DFT results

Formula, System, Method, Remark, Result
bare W(110) slab, "C atom (in C2H4; bonded to 2 H and C, and to 2 W of the surface) of the adsorbed product of the step Et* → CH2=CH2* + H* (earlier: Et is adsorbed alone), surface coverage 0.88 nm⁻²", PBEsol ΔSCF on r2SCAN+rVV10 geometries, not checked against measurements; the product may have lower forms, "core-level C 1s binding-energy shift (relative to C bonded to 3 H and C in gaseous C2H6, after adding the adsorbate-free surface's work function) -1.55 eV"
hydroxylated (001) face of anatase-phase TiO2 bearing 4.7 terminal OH groups per square nanometer, "C atom (in C3H8O2Ti; bonded to 3 H and C; one of 2 alike) of the adsorbed product of the step (O)2Ti(OiPr)2* + H2O → (O)2Ti(OH)(OiPr)* + iPrOH (earlier: Ti(OiPr)4 binds at O-H and loses OiPr as iPrOH, then the grafted group loses OiPr as iPrOH to another O-H), surface coverage 0.78 nm⁻²", PBEsol ΔSCF on r2SCAN+rVV10 geometries, not checked against measurements; the real surface's full reconstruction is left out; the product may have lower forms, core-level C 1s binding-energy shift (relative to C bonded to 3 H and C in gaseous Ti(OiPr)4) -0.37 eV
amorphous HfO2 bearing 6.7 OH groups per square nanometer, "C atom (in C4H10AlO; bonded to 3 H and Al) of the adsorbed product of the step O-H* + AlMe2(OiPr) → O-AlMe(OiPr)* + CH4, surface coverage 0.84 nm⁻²", PBEsol ΔSCF on r2SCAN+rVV10 geometries, "not checked against measurements; one small patch, and a learned potential made the glass; the product may have lower forms", core-level C 1s binding-energy shift (relative to C bonded to 3 H and Al in gaseous AlMe2(OiPr)) -1.44 eV
hydroxyl-covered (0001) face of alpha-Al2O3 bearing 15.3 bridged OH groups per square nanometre, "C atom (in a molecule with no bond to the surface; bonded to 2 H, N and C) of intact adsorbed (3-aminopropyl)triethoxysilane, surface coverage 0.73 nm⁻²", r2SCAN ΔSCF on r2SCAN+rVV10 geometries, not checked against measurements, "core-level C 1s binding-energy shift (relative to C bonded to 2 H, N and C in gaseous APTES) -0.26 eV; initial-state part of the C 1s shift (relative to C bonded to 2 H, N and C in gaseous APTES) 0.49 eV; final-state (screening) part of the C 1s shift (relative to C bonded to 2 H, N and C in gaseous APTES) -0.75 eV"